{"formula": "LaOs2Si2", "sg": "I4/mmm", "xc": "r²SCAN+SOC", "remark": "not checked against measurements", "squared Drude plasma energy (along a) [eV²]": 11.1, "squared Drude plasma energy (along c) [eV²]": 26.6}
{"formula": "Pt₇Cu", "sg": "Fm3̄m", "xc": "RPBE", "remark": "not checked against measurements", "squared Drude plasma energy [eV²]": 48.3}